PBEsol predicts that In2Ga4As5Sb [Cm] has a lattice constant a of 15.42 Å, a b-axis length of 4.137 Å, a c-axis length of 9.949 Å and a β (conventional cell) of 105.9 °. MS2 predicts that a neutral Ge monovacancy (site 2 of 5) in Ge5Si11 [Pm] (32-atom cell, Ge-rich) (remark: doubtful: it includes the strain energy of another functional's geometry) has a formation energy of 3.32 eV. PBEsol predicts that the (11-20) surface of Hg2STe [P3m1] (8.8 Å film) has a VBM depth below vacuum of 5.34 eV. HSE06 predicts that In4GaP5 [R3m] has a calculated VBM–CBM gap of 1.14 eV. In experiments on Ga0.2In0.8P (alloy, F-43m), the band gap is 1.54 eV (single crystal, 300 K, direct, absorption).